First-principles data

CoGe2 [Cmce, #64], -0.5% strain applied along the [010] axis; DFT (PBEsol); DOS near EF (about ±0.4 eV): 0.403 states/eV per atom; strain energy: 0.245 meV per atom; uniaxial tensile stress (negative in compression): -1.036 GPa
Fe4AsPCl2 [P4mm, #99], in the ferromagnetic phase; vdW-DF-cx; DOS near EF (about ±0.4 eV): 0.625 states/eV per atom; degree of spin polarisation around EF: -6.07 %; largest on-site spin moment: 2.282 μ_B
InNiTi [Amm2, #38]; DFT-LDA; DOS near EF (about ±0.4 eV): 1.025 states/eV per atom; degree of spin polarisation around EF: 2.07 %; largest on-site spin moment: 0.472 μ_B
Pd2Te2SeS [P3m1], P3m1 order with 38% unlike pairs; DFT (PBE); DOS near EF (about ±0.4 eV): 0.456 states/eV per atom
NbGe2Sb [P3m1], on the lattice of VGe2Sb; rev-vdW-DF2; DOS near EF (about ±0.4 eV): 0.589 states/eV per atom
omega-WB2; rev-vdW-DF2; DOS near EF (about ±0.4 eV): 0.274 states/eV per atom
Mo6SbS8 [R-3], +4.5% biaxial strain in the (0001) plane; LAK; DOS near EF (about ±0.4 eV): 0.421 states/eV per atom
Sn3Zr5 [P63/mcm, #193]; PW91; DOS near EF (about ±0.4 eV): 0.670 states/eV per atom
ordered Ta0.5Nb0.5Co2 [P-3m1, #164]; PW91; DOS near EF (about ±0.4 eV): 1.480 states/eV per atom; degree of spin polarisation around EF: -7.68 %; largest on-site spin moment: 0.680 μ_B
WNbSe5 [Pmn21, #31], external pressure of 2.5 GPa; DFT (PBE); DOS near EF (about ±0.4 eV): 0.366 states/eV per atom
ordered Ta0.5Nb0.5Mo2P3 [Cm, #8], -1.5% equibiaxial strain in (100); DFT (PBE) (remark: doubtful: the average over energy may be far from the value at the Fermi level itself, and can even change the other way); DOS near EF (about ±0.4 eV): 0.437 states/eV per atom
NbMo2TiS8 [P3m1, #156], +2% equibiaxial strain in (0001); DFT-LDA; DOS near EF (about ±0.4 eV): 0.343 states/eV per atom